Calculated properties

HSE06 with spin–orbit coupling predicts that HgTe [P3221] has a σ/τ at zero doping and T = 600 K of 0.0011 ×10¹⁸ per Ω m s and a σ/τ at zero doping and T = 900 K of 0.040 ×10¹⁸ per Ω m s.

r2SCAN predicts that hexagonal SnNb₃S₆ [P6₃22, no. 182] has a Fermi velocity vF (rms) of 0.38 ×10⁶ m/s, a logarithmic moment ωln of the Eliashberg function of 21 meV, an Allen–Dynes root-mean-square phonon frequency ω2 of 25 meV, an EPC constant λ × second moment of the phonon energy ⟨ω²⟩ of 240 meV², a phonon energy ħω where cumulative λ(ω) reaches λ/2 of 20 meV and a maximum phonon energy of 50 meV.

r2SCAN with spin–orbit coupling gives holes in hexagonal Sr₄Nb₂O₉ [P6₃/m, no. 176] (remark: The holes are so heavy that they may hop rather than move in bands, which the calculation assumes) a max. power factor/τ (T = 300 K) of 12 ×10¹⁰ W/(m K² s), a max. power factor/τ (T = 600 K) of 11 ×10¹⁰ W/(m K² s) and a max. power factor/τ (T = 900 K) of 11 ×10¹⁰ W/(m K² s).

r2SCAN gives RhIn3 [P42/mnm] (remark: without LO-TO splitting) a highest Γ-point phonon frequency of 233 cm-1.